DFT results

| formula | symmetry | system | functional | remark | result | measured |
|---|---|---|---|---|---|---|
| Au4 Cs1 Rb3(11-20) | No. 166 | t_film = 11.5 Å | hybrid DFT (HSE06) | - | ionization potential 3.63 eV | - |
| strontium dioxide | - | thin (100)-oriented layer, thickness of about 10 Å, with substitution of the outermost O by Se | HISS | - | theoretical smallest direct gap 3.230 eV | - |
| Ti2NbCN2 | I4mm | (110) surface, 8.6 Å film | hybrid DFT (HSE06) | doubtful: it includes the strain energy of another functional's geometry | surface energy 1.52 J/m2 | - |
| Hf1 O8 Ti2 Zr1 | No. 89 | - | DFT-PBEsol | - | volume 10.4 Å³/atom | - |
| In1 S2 Te1(10-10) | No. 166 | t_film = 6.5 Å | DFT-PBEsol | doubtful: the reference from which the result counts may be unsound | surface energy 0.39 J/m2 | - |
| Bi2 Mn1 O6 Zn1 | No. 146 | neutral Bi-site vacancy (site 2 of 2), 30 atoms/cell | PBEsol+DMFT | - | largest lasting moment of a d shell in the paramagnet 2.767 μB; largest instantaneous moment of a d shell 3.044 μB | - |
| Co1 I3 | No. 148 | isolated sheet, 3 layers thick | rVV10 | - | cleavage energy 0.35 J/m2 | - |
| Al2 C4 Ta1 Ti5 | No. 164 | neutral Al-on-Ti antisite (site 2 of 3), 48 atoms/cell | r²SCAN+SOC | - | density of states within about 0.4 eV of the Fermi level 0.331 states/eV per atom | - |
| Cd4 Hg1 S4 Se1 | No. 1 | S-site As (site 4 of 4), site fraction 1/12 | DFT-PBEsol | - | substitution energy 1.81 eV | - |
| cadmium(II) selenide | No. 160 | neutral Se-site vacancy (site 1 of 3), 24 atoms/cell | BLYP+D3(BJ) | - | theoretical widest gap near the Fermi level 1.323 eV; theoretical gap between filled and empty levels 1.323 eV | undoped CdSe (phase not stated): band gap = 1.74 eV (bulk material) |
| Ag1 Mg6 Rh1(100) | No. 139 | t_film = 9.1 Å | DFT (r2SCAN) | - | theoretical band gap 0.00 eV | - |
| Pd2 Sb1 Y1(11-20) | No. 194 | t_film = 11.3 Å | optB88-vdW | doubtful: it includes the strain energy of another functional's geometry | surface energy 1.24 J/m2 | - |
| In3 Sn1(111) | No. 221 | t_film = 8.1 Å | r²SCAN+SOC | - | surface energy 0.30 J/m2 | - |
| Bi1 C4 Y8 | No. 12 | - | DFT (r2SCAN) | - | theoretical band gap 0.00 eV | - |
| Ga3 Ir2 Pd1(101) | No. 123 | t_film = 11.2 Å | r²SCAN+SOC | doubtful: it includes the strain energy of another functional's geometry | surface energy 1.74 J/m2 | - |
| Re1 Se4 W1 | No. 59 | isolated sheet, 2 layers thick | DFT (LDA) | - | density of states within about 0.2 eV of the Fermi level 0.447 states/eV per atom | - |
| Ge2 Pd2 Th1(100) | No. 139 | t_film = 8.5 Å | DFT-PBEsol | - | work function 4.23 eV | - |
| 2H-SnS2 | P-3m1 | - | r²SCAN+D3(BJ)-ATM+SOC | - | electron effective mass 0.47 m_e | - |
| ZrAl2Si | I4/mmm | (100) surface, 7.7 Å film | hybrid DFT (HSE06) | - | theoretical band gap 0.00 eV | - |
| Al1 Ba1 Pd1 Si2(100) | No. 119 | t_film = 8.6 Å | v2-sregTM | - | density of states within about 0.2 eV of the Fermi level 0.401 states/eV per atom | - |
| Pb1 Pd2 Sc2 | No. 127 | - | DFT-PBEsol | - | bulk modulus 106 GPa | - |
| Co1 Hf1 Si3 | No. 65 | - | PET-OMat-S (machine-learned potential) | - | formation energy -0.57 eV/atom | - |
| Ga3 Sr2 | No. 43 | - | r²SCAN+SOC | - | density of states within about 0.4 eV of the Fermi level 0.484 states/eV per atom | - |
| Cu5 Pt7 | No. 99 | - | PET-OMat-S (machine-learned potential) | - | shear modulus (Hill average) 58.11 GPa; Young's modulus (Hill average) 158.4 GPa; elastic constant C11 303.0 GPa; elastic constant C12 126.2 GPa; elastic constant C13 170.9 GPa; elastic constant C33 210.0 GPa | - |